Calculations on Au3Ag4 (space group Immm, #71) (+2.4% uniaxial strain parallel to [010]) with SOGGA yield an average volume per atom of 16.6 A^3/atom.

With GGA-PBEsol, we obtain for Tl6WO12 (space group R-3, #148) an average volume per atom of 13.6 A^3/atom.

With r2SCANh, we obtain for Ga5AlAs2Sb4 (space group P3m1) a calculated smallest direct gap of 0.424 eV.

Calculations on Ge7C (space group Amm2, #38) (+0.8% (001) biaxial strain) with GGA-PBEsol (remark: without LO-TO splitting) yield a highest-frequency Γ mode without LO–TO splitting of 519 1/cm.

With PBEsol+DMFT, we obtain for HfMoS3Te (space group P3m1) (at 3 GPa) a largest local d moment surviving at long times in the paramagnet of 0.091 μB, a max. d-shell μ_inst of 1.743 μB and an effective mass enhancement of 1.019.

Calculations on MnGaSi (space group I4/mmm, #139) with GGA-PBEsol yield an average volume per atom of 13.2 A^3/atom.

With GLLB-SC, we obtain for CdMgSSe (space group Cm, #8) a calculated electronic band gap of 3.19 eV.

Calculations on SrCuPb (space group P63/mmc, #194) with PET-MAD-S 1.6 (machine-learned potential) yield a ΔE_f of -0.36 eV/atom.

With HSE, we obtain for BaSrZn2SiGa (space group P3m1, #156) an average volume per atom of 26.9 A^3/atom.

With PET-OMAD-S+D3(BJ) (machine-learned potential), we obtain for YHSe2 (space group P21/m, #11) a B_0 of 32 GPa.

With vdW-DF2, we obtain for In4GaAs5 (space group Imm2) an average volume per atom of 31.1 A^3/atom.

With GGA-PBEsol, we obtain for NaLiAg2Sr2S4 (space group Cm, #8) a B_0 of 54 GPa.